Computed values

compound & space group & case & method & remark & result \\
\hline
beta-Si$_3$N$_4$ & P6$_3$/m & Hf$_{\mathrm{Si}}$-Al$_{\mathrm{Si}}$ complex, charge 0, spin 1/2, about Cs symmetry, nucleus: N with 3 Si at 1.75 to 1.77 Å, 2.83 Å from the atom with the most spin, mean of 2 alike & HSE & - & isotropic ¹⁴N hfcc 8.06 MHz; axial part b of the ¹⁴N hyperfine interaction (A∥ = a$_{iso}$ + 2b) 5.85 MHz; C$_Q$(¹⁴N) -1.21 MHz; electric field gradient asymmetry parameter 0.12; net spin within the atom's Voronoi cell 0.103 electrons; s-orbital spin population in the atom's PAW sphere 0.004 electrons \\
an O vacancy near the interface of SiO2 on Si(001) (model 3) & - & 5.6 Å into the amorphous SiO2 from interface 1 & HISS & one site in one model; includes a wider rearrangement of the stack; the same calculation in HSE06 missed its lab check & ε(+2/0) − E$_{VBM}$, Si 0.02 eV \\
AlN(10-10) whose top Al and N atoms carry one NH$_2$ and one H respectively, after Br has displaced 1.1 NH$_2$ per nm² & - & 0.93 nm² supercell & r²SCAN+rVV10 & - & E$_{HOMO}$ of the slab's top half (vs. vacuum level) -5.61 eV; vacuum-referenced CBM projected on the upper half of the slab -1.26 eV \\
C-substituted m-phase Hf$_{0.5}$Zr$_{0.5}$O$_2$ (P21/c) with an anion-site C fraction of 3.12% and a compensating O-vacancy fraction of 3.12% & - & cell and ions relaxed to zero stress, single Hf$_{16}$Zr$_{16}$C$_2$O$_{60}$ SQS cell & r²SCAN & not checked against measurements & average ion-clamped dielectric constant ε$_∞$ 4.93 \\
adsorbed C$_2$H$_5$ on a ruthenium (0001) surface already covered with 1.3 ethylbenzene molecules per square nanometer & - & 1.59 nm² cell, PhEt: ethylbenzene & r²SCAN+rVV10//rev-vdW-DF2 & the same calculation in rev-vdW-DF2 missed its lab check on clean surfaces & ΔE$_{form}$ (ref. CH$_4$(g) and H$_2$(g)) 0.94 eV \\
a shorted capacitor of tetragonal (P4mm) BaTiO3 (001) between Cr(001) electrodes & - & 17 cation planes thick, ending in BaO, bcc Cr strained to fit the film, started as one domain, polarity named as it started & RPBE on r²SCAN+rVV10 geometries & not checked against measurements; the film split into two opposed domains, so its polarization and field are only means; carriers spilled into the film in r2SCAN+rVV10, so barriers and fields reflect a pinned band edge, not the interface; rough, as the potential in the film isn't linear & electric field across the film thickness (negative when opposing the polarisation) 0.0 MV/cm \\
the reaction SiH2F* → SiH2* + F* on Co/Si-terminated CoSi2(110) & - & - & harmonic transition-state theory on optB88-vdW//rev-vdW-DF2 & the same calculation in rev-vdW-DF2 missed its lab check on barriers & 200 °C forward rate constant, log10(k/s⁻¹) 4.9; 300 °C forward rate constant, log10(k/s⁻¹) 6.3; 400 °C forward rate constant, log10(k/s⁻¹) 7.3; log10(k$_{rev}$/s⁻¹) at 300 °C, per site at unit coverages 8.5 \\
aluminum oxide Al$_2$O$_3$ & - & primary Al recoil, corundum, CN = 6 (O), 190 atoms, 0 K, one run with E$_{PKA}$ = 39.1 eV, direction [0.22 -0.47 0.25 1], 41° off a PKA-to-ligand vector, impact parameter b = 0.7 Å to Al 2.6 Å ahead & r²SCAN molecular dynamics & - & primary knock-on atom (PKA) kinetic energy E$_k$ at a simulation time of 36.32 fs 0.08 eV; primary knock-on atom (PKA) kinetic energy E$_k$ at a simulation time of 54.84 fs 0.72 eV; primary knock-on atom (PKA) kinetic energy E$_k$ at a simulation time of 80.67 fs 0.20 eV; primary knock-on atom (PKA) kinetic energy E$_k$ at a simulation time of 120.81 fs 1.14 eV; primary knock-on atom (PKA) kinetic energy E$_k$ at a simulation time of 182.57 fs 0.11 eV; primary knock-on atom (PKA) kinetic energy E$_k$ at a simulation time of 271.43 fs 0.17 eV \\
gallium phosphide GaP & - & Au$_{\mathrm{Ga}}$ center, charge +1, spin 3/2, about Td symmetry, nucleus: P with 3 Ga at 2.36 to 2.37 Å and 1 Au at 2.42 Å, 2.42 Å from the atom with the most spin, mean of 4 alike & PBEsol on HSE06 geometries & the ground state is unsure; a mean over unlike nuclei or directions; not a gapped ground state in this method; the isotropic part lacks core polarization; in a test radical the isotropic part was over 25% off the all-electron value & isotropic ³¹P hyperfine coupling constant 38.7 MHz; anisotropic part of the ³¹P hyperfine tensor, (A∥ − a$_{iso}$)/2 22.6 MHz \\
dissociation of adsorbed Si$_3$H$_8$ into adsorbed SiH$_3$SiH$_2$ and SiH$_3$ on Si-terminated Mo$_3$Si(110) with 8.9 preadsorbed Cl atoms per nm² & - & supercell area of 1.35 nm² & RPBE//rev-vdW-DF2 & the layer rearranges into a higher form than its reference, and a lower one may exist; DFT didn't follow the whole path & reverse E$_a$ relative to isolated adsorbed products 0.85 eV; transition-state energy relative to the gas-phase reactant 4.14 eV \\
bare (110)-oriented Mo & - & band of the W-F stretch of F bonded to W (one mode per cell) at the reacting site after the step WF6 → WF5* + F*, 1.1 nm² surface cell & GGA-PBEsol & such values missed their lab check in r2SCAN+rVV10; the product may have lower forms & band position (harmonic approximation) 608 1/cm \\
tetragonal SrTiO$_3$ & - & Mn$_{\mathrm{Ti}}$ center, 0 charge state, S = 3/2, symmetry close to C1 & HSE & some of the distortion may be the host's own; its structure isn't quite that of the measured centre & summed spin population Σρ(Mn) 2.89 electrons; summed spin population Σρ(O) 0.10 electrons; summed spin population Σρ(Sr) 0.01 electrons; summed spin population Σρ(Ti) 0.00 electrons \\
rhodium silicide RhSi & Pnma & Br hopping between interstitial positions, resting configuration: Br substituting for Si, displaced Si atom pushed off its site, minimum-diffusivity direction [100] & r²SCAN + harmonic transition-state theory & not checked against measurements; the lowest interstitial has a host atom off its site, which may take a high barrier to reach; the small cell strains the interstitial, raising its energy; the small cell strains the saddle, raising its energy; a lower path may have been missed; most of the impurity would be trapped at vacancies, so a measured diffusivity would be lower & log₁₀[D(100 °C)/(m² s⁻¹)] -39.0; log₁₀[D(400 °C)/(m² s⁻¹)] -24.7; log₁₀[D(800 °C)/(m² s⁻¹)] -18.1; activation energy for diffusion from the Arrhenius slope at 400 °C 2.37 eV; log10 of the diffusion pre-exponential factor D$_0$ (m²/s) at 400 °C -7.0 \\
Ga-Zn-O in the amorphous phase (Ga:Zn at. ratio 5:1) & - & O atom (bonded to 3 Ga; 3.55 Å from the defect) at interstitial H (charge +1; as a hydroxyl; nearest metals Ga at 2.4 Å, Ga at 2.4 Å, Ga at 2.5 Å, Ga at 2.9 Å and Zn at 3.1 Å) & LAK on r²SCAN geometries & such values missed their lab check; a learned potential made the glass & ¹⁷O quadrupolar coupling constant C_Q 4.43 MHz \\
In-Zn-O in the amorphous phase (In:Zn at. ratio 1:3) & - & O atom (bonded to 3 In at 2.03 to 2.10 Å), sample 7, generated by quenching, no defect introduced & r²SCAN with semicore states & such values missed their lab check; a learned potential made the glass & ¹⁷O quadrupolar coupling constant C_Q 3.86 MHz \\
N on Si's site with added H near the interface of pseudomorphic Si0.75Ge0.25 on Si(001) & - & 7.9 Å into the Si0.75Ge0.25 from interface 1 & TASK & one site in one model; one charge is only metastable; the passivant doesn't stay bonded at the defect; the same calculation in HSE06 missed its lab check & thermodynamic charge transition level ε(+1/0) referenced to the Si$_{0.75}$Ge$_{0.25}$ valence band maximum -0.63 eV; thermodynamic charge transition level ε(0/-1) referenced to the Si$_{0.75}$Ge$_{0.25}$ valence band maximum 1.16 eV \\
reaction SiCl4* → SiCl3* + Cl* on Si-terminated IrSi(011) (axes b < a < c) precovered with 3.8 PF3 per nm² & - & supercell area of 1.57 nm² & r²SCAN+rVV10//rev-vdW-DF2 & the same calculation in rev-vdW-DF2 missed its lab check on clean surfaces' barriers & activation energy from the adsorbed reactant 1.52 eV; transition-state energy relative to the gas-phase reactant 1.02 eV; difference in gas-referenced transition-state energy between the covered and clean surfaces (covered − clean) 0.73 eV \\
gallium nitride GaN & - & Mg$_{\mathrm{Ga}}$-Ge$_{\mathrm{Ga}}$ complex, charge 0, C1 symmetry, local vibrational mode: the 4th highest of 4, in a phonon gap & r²SCAN & - & fraction of the mode's kinetic energy localized on the defect's Mg atom 0.38; fraction of the mode's kinetic energy on a nearby Ga atom (largest contribution among 4 such atoms) 0.09; fraction of the mode's kinetic energy on a nearby Ga atom (2nd largest contribution among 4 such atoms) 0.08; fraction of the mode's kinetic energy on a nearby Ga atom (3rd largest contribution among 4 such atoms) 0.07; kinetic energy distribution (KED) fraction for one germanium atom in the vicinity of the defect 0.04; squared amplitude of the normalised mass-weighted eigenvector on a nearby Ga atom (4th largest value among 4 such atoms) 0.03 \\
interstitial H in amorphous InGaZnO4 of low density (5.24 g/cm³) & - & 168-atom sample no. 2 & HSE06 (relaxed in HSE06) + transition-state theory with r²SCAN prefactors & a learned potential made the glass; the activation energy is too high, to judge by measurements & activation energy E$_a$ for diffusion of the defect with charge +1 between 100 and 400 °C 0.90 eV \\
alpha-MoTe$_2$ & - & Fe$_{\mathrm{Mo}}$ center, μ$_i$ = μ$_i$(pure element) for every species & r²SCAN+rVV10 with HSE06 band edges & not checked against measurements & midgap formation energy 1.93 eV; q minimizing the formation energy E$_f$(q) at E$_F$ = E$_g$/2 above the VBM 0.00 e \\
ZnTe (space group F-43m) doped with Na to 1.1×10²¹ cm⁻³ (6.25% substitution of Zn) & - & periodic doping, neutral charge state, lattice vectors held at pristine r2SCAN+rVV10 values, SOC off & TASK on r²SCAN geometries & the same calculation in HSE06 missed its lab check & computed energy gap change due to doping, between the band edges of host character 0.041 eV \\
Si$_4$O$_5$N$_2$-covered Si(001) & - & O atom (bonded to 3 Si at 1.73 to 1.84 Å; 4.6 Å from the defect's centre; 0.7 Å into the amorphous Si4O5N2 from the interface) at an O vacancy (charge +1; spin moment 1 μB; 4.7 Å into the amorphous Si4O5N2 from the interface) in a stack & HSE06 ΔSCF & atoms' shifts narrowly missed their lab check; one small model of the interface; the mean of any spin-split line; atoms move off their sites; a bond of the stack has broken & O 1s XPS peak shift toward higher binding energy from the average position inside the amorphous Si$_4$O$_5$N$_2$ before the defect is introduced 1.66 eV \\
monoclinic ZrO2 & P21/c & Cr on Zr's site, charge -1, spin 3/2, about C1 symmetry, nucleus: Cr with 6 O at 1.93 to 2.23 Å, part of the defect and with the most spin & PBEsol on HSE06 geometries & transition-metal guests' couplings missed their lab check; the orbital term is left out, and may be large & A$_{iso}$(⁵³Cr) 28.4 MHz; b(⁵³Cr) (hyperfine convention A∥ = a$_{iso}$ + 2b) -1.31 MHz \\
Ge(111) with one H bonded to every outermost Ge atom & - & etch step (*Ge)Si(OH)3 + H(g) → *Ge• + SiH(OH)3(g) (H• breaking the last Si-Ge back bond, from the Si side), 1.25 nm² supercell & HSE06-D3(BJ)//r²SCAN+rVV10 with a CCSD(T) cluster correction & this method missed its lab check on barriers; no saddle was found; semilocal DFT tends to lower or remove radicals' barriers & overall activation barrier including product desorption (maximum energy increase from any state to a subsequent one) 0.29 eV \\